First-principles data

| Compound | Case | Theory | Remark | Activation energy for long-range migration out of the deepest trap site, charge +1 [eV] |
|---|---|---|---|---|
| interstitial hydrogen in amorphous indium silicon oxide (In:Si = 14:1) | structure 4, 152 atoms per cell | HISS | a learned potential made the glass; the activation energy is too high, to judge by measurements on In-Ga-Zn oxides | 1.09 |